{"formula": "niobium vanadium boride NbVB", "sg": "I4/mmm, No. 139", "xc": "r2SCAN+SOC", "electronic DOS in a window of about ±0.4 eV centered on the Fermi energy [states/eV per atom]": 0.439}
{"formula": "SrH2S2", "sg": "P-3m1, No. 164", "case": "freestanding sheet, number of layers: 1", "xc": "r2SCAN+D3(BJ)", "cleavage energy E_cl [J/m2]": 0.24}
{"formula": "intermetallic AgInBi", "sg": "F-43m, No. 216", "case": "Ag_In⁰ defect, simulation box of 24 atoms", "xc": "MS-B86bl", "remark": "doubtful", "electronic DOS in a window of about ±0.4 eV centered on the Fermi energy [states/eV per atom]": 0.486}
{"formula": "stannite Ag2ZnSnTe4", "case": "Cu_Zn defect, substitution level 1/4", "xc": "vdW-DF3-opt2", "remark": "doubtful: it includes the strain energy of another functional's geometry", "substitutional energy [eV]": 0.70}